DFT results

With DFT (PBE), we obtain for a (001) film of TiAl4 (about 10 Å thick ({310} on the underlying cubic axes), with Pt for the outermost Al) an average DOS within approximately ±0.2 eV of the Fermi level of 0.767 states/eV per atom.
With r2SCAN+rVV10, we obtain for Ti2Mo2CN [No. 119] an average DOS within approximately ±0.2 eV of the Fermi level of 0.775 states/eV per atom.
With DFT (PBE), we obtain for TiPdSi2 (titanium palladium silicide) [No. 26] an average DOS within approximately ±0.2 eV of the Fermi level of 0.426 states/eV per atom.
With DFT (PBE), we obtain for the (11-20) surface plane of In-Au-Ni-Sn compound InAuNiSn [No. 156] (6.2 Å slab) (remark: doubtful: the k-mesh, or the interpolation on it, may be too coarse) an average DOS within approximately ±0.2 eV of the Fermi level of 0.525 states/eV per atom.